First-principles data

- cyclo[CCH(O)CH2CH2CHCHCH2CH2]* → cyclo[CCH(O)CH2CH2CCHCH2CH2]* + H* on Rh(100): RPBE//rev-vdW-DF2 activation barrier from the adsorbed reactant 0.40 eV
- *CH3CH2OH → *CH2CH2OH + *H on PF3*-precovered Ru(0001), 2.9 PF3* nm⁻², 1.02 nm² cell: r2SCAN+rVV10//rev-vdW-DF2 (remark: the same calculation in rev-vdW-DF2 missed its lab check on clean surfaces' barriers) activation barrier from the adsorbed reactant 0.58 eV, reverse activation barrier from the separately adsorbed products 0.84 eV, energy of the transition state less that on the clean surface, both relative to the gas -0.16 eV